First-principles data

Within PBEsol, the neutral Zr vacancy in tetragonal zirconium(IV) oxide (24 atoms/cell) is found to have a mean outward shift of the defect site's first shell of neighbours of 0.059 Å and a largest shift of a host atom of 0.271 Å.